Formula, Symmetry, System, Theory, Remark, Result, experiment
MoSTe, -, "neutral Te on the S site (Te_S) in a sheet, 36-atom cell, chemical potentials of the pure elements", MACE-MPA-0 (machine-learned potential), -, formation energy 0.69 eV, -
BaSrZnTeO6, F-43m, -, revPBE, -, mean electron effective mass 0.23 electron masses, -
PbSnO2, Pmm2, "sheet, 1 layer", r²SCAN+rVV10, doubtful: it includes the strain energy of another functional's geometry, formation energy -1.25 eV per atom, -
HP3-silicon disulfide(110), -, thickness t = 6.0 Å, HSE06@PBE, -, electron affinity 4.16 eV, -
β-K2CO3, C2/c, "B substituting for C, 8.33% B", LDA, -, net spin moment of the cell 0.997 μB; largest spin moment on one atom 0.334 μB, -
dimolybdenum nitride (Mo2N), P63/mmc, "(10-10) slab, thickness t = 5.0 Å", PBE, -, surface energy 2.52 J/m², -
WSSe, R3m, "sheet, 1-layer", HSE06@PBE, doubtful, electron affinity 2.91 eV, -
ordered Ga0.4Al0.6P, Cm, -, MACE-MPA-0 (machine-learned potential), -, formation energy -0.55 eV per atom, -
ordered Ta0.25Nb0.75AsO5, Pm, -, PBE, doubtful, hole mass (harmonic mean over directions) 2.140 m_e, -
ordered Hf0.5Ti0.5O2, P2/c, -, PBE, -, volume 13.0 Å³ per atom, -
NbWS2Te2, P3m1, "neutral W on the Nb site (W_Nb), 24-atom cell, chemical potentials of the pure elements", PBE+D3(BJ), -, formation energy 0.91 eV, -
ordered GaSc1.5Al0.5BN4, C2, -, PBE, -, formation energy -0.95 eV per atom, -
zinc-blende beryllium sulfide(110), F-43m, thickness t = 15.5 Å, PBEsol, doubtful: it includes the strain energy of another functional's geometry, surface energy 0.76 J/m², -
LiAgNb2N3F3, C2, -, SevenNet-0 (machine-learned potential), -, volume 13.8 Å³ per atom, -
tantalum carbide (TaC), P63/mmc, -, PET-MAD-S 1.6 (machine-learned potential), -, formation energy -0.62 eV per atom, TaC (Fm-3m): formation enthalpy = -35 kcal/mol (298 K)
CdHg2ZnS2Se2, Pmm2, -, Stillinger-Weber (force field), -, energy of mixing from Cd3ZnS2Se2 and Hg3ZnS2Se2 in the Pmm2 structure -0.721 meV/atom, -